Simulation summary

| compound | symmetry | method | remark | ΔEf [eV per atom] | observed |
|---|---|---|---|---|---|
| TiZr3N4 | P4/mmm | WC | - | -2.12 | - |
| Ta-Ru-Al compound Ta₃Ru₂Al | P4/mmm | MACE-MPA-0 (machine-learned potential) | - | -0.28 | - |
| ScY2AlN4 | Cmmm | DFT-LDA | - | -1.75 | - |
| NaAuTe (sodium gold telluride) | P6₃/mmc | DFT-LDA | - | -0.50 | - |
| CsAu₃Te₂ (cesium gold telluride) | P-3m1 | WC | - | -0.32 | - |
| L11 silver antimony telluride | - | GGA-PBEsol | - | -0.08 | AgSbTe2 (Fm-3m): formation enthalpy -44.5 kJ/mol (298 K, EMF) |
| HfZrCN | P3m1 | MACE-MPA-0 (machine-learned potential) | - | -1.29 | - |
| V₃MoAl₂N₂ (vanadium molybdenum aluminum nitride) | P3m1 | DFT-LDA | doubtful: it includes the strain energy of another functional's geometry | -0.99 | - |